{"formula": "Si", "case": "point defect W_i, charge +1, spin 1/2, about C3v symmetry, nucleus: Si with 4 Si at 2.34 to 2.47 Å and 1 W at 2.44 Å, 2.44 Å from the atom with the most spin, mean of 3 alike", "xc": "DD-PBE0 on HSE06 geometries", "remark": "sensitive to the k-mesh; the isotropic part lacks core polarization", "²⁹Si isotropic hyperfine coupling constant [MHz]": 2.74, "silicon-29 dipolar hyperfine coupling constant (A∥ − A_iso)/2 [MHz]": -1.72}
{"formula": "clean (111) surface of copper", "case": "tetraisopropoxohafnium adsorbed on a full inhibitor layer of aniline (bound by aniline → C6H6N* + ½ H2; 5.4 per nm²), 1.48 nm² cell", "xc": "r2SCAN+rVV10", "d(Hf_mol···H_inh), shortest [Å]": 3.18, "vertical position of the precursor's Hf atom relative to the topmost non-hydrogen atom of the unperturbed layer, positive above [Å]": 3.6, "q_Bader of the adsorbed molecule [e]": -0.01}